Simulation summary

| Formula | Case | Method | Remark | Result |
|---|---|---|---|---|
| perovskite modification of NaTaO3 | (001) film at +3% biaxial strain, space group Cc | r2SCAN+rVV10 | not checked against measurements | CN_eff(Ta) 5.7; largest tantalum shift from the ideal position 0.14 angstrom; largest oxygen shift from the ideal position 0.42 angstrom |
| P21/c HfO2 co-doped with 12.5% Ta on the cation sublattice and 6.25% N on the anion sublattice | stress-free, one quasi-random Hf28Ta4O60N4 cell | r2SCAN+rVV10 | - | CN_eff(Ta) 6.6; mean Ta bond length 2.069 angstrom; CN_eff(Hf) 6.7; mean Hf bond length 2.126 angstrom; CN_eff(O) 3.4; mean O bond length 2.119 angstrom |